Compound; System; Functional; Remark; Result
amorphous InGaZnO4; "O atom (bonded to 2 In, 1 Ga and 1 Zn; 2.79 Å from the defect) at an O vacancy (charge 0; the missing O was bonded to 1 In and 2 Zn; nearest metals Zn at 1.9 Å, In at 1.9 Å, Zn at 2.3 Å, Ga at 2.8 Å and Ga at 3.0 Å)"; DFT (r2SCAN); "such values missed their lab check; a learned potential made the glass"; "quadrupole coupling C_Q of ¹⁷O -1.68 MHz; field-gradient asymmetry η 0.70"
a-In–Ga–Zn–O with cation ratio In:Ga:Zn = 1:1:2; "O atom (bonded to 1 Ga and 3 Zn; 3.34 Å from the defect) at interstitial H (charge +1; as a hydroxyl; nearest metals Zn at 2.2 Å, Zn at 2.4 Å, Zn at 2.5 Å, Ga at 2.5 Å and In at 2.7 Å)"; HSE06 on r²SCAN geometries; "such values missed their lab check; a learned potential made the glass"; quadrupole coupling C_Q of ¹⁷O -0.87 MHz
a-In–Ga–Zn–O with cation ratio In:Ga:Zn = 3:1:1; "O atom (bonded to 3 In and 1 Ga; 2.98 Å from the defect) at an O vacancy (charge 0; the missing O was bonded to 3 In; nearest metals In at 1.7 Å, In at 1.8 Å, In at 2.2 Å, In at 3.2 Å and Ga at 3.6 Å)"; LAK on r²SCAN geometries; "such values missed their lab check; a learned potential made the glass"; quadrupole coupling C_Q of ¹⁷O -2.54 MHz
amorphous Ga-Zn oxide (Ga:Zn = 1:1); "O atom (bonded to 2 Ga and 1 Zn; 3.46 Å from the defect) at interstitial H (charge -1; as H on metal; nearest metals Zn at 1.7 Å, Zn at 1.9 Å, Zn at 2.3 Å, Zn at 2.8 Å and Zn at 3.0 Å)"; HSE06 on r²SCAN geometries; "such values missed their lab check; a learned potential made the glass; usually not the lowest form at this charge; includes a lasting rearrangement of the glass"; quadrupole coupling C_Q of ¹⁷O -5.27 MHz